{"compound": "O adsorbed at 0.8 per nm² on H-terminated Ge(111) (one H on each top Ge)", "system": "reaction 1/2 O2(g) → O(surface), lateral cell area of 1.25 nm²", "method": "HSE06//r2SCAN+rVV10", "remark": "r2SCAN+rVV10 missed its lab check on metals", "mean reaction energy (from zero up to this coverage) [eV]": -2.45}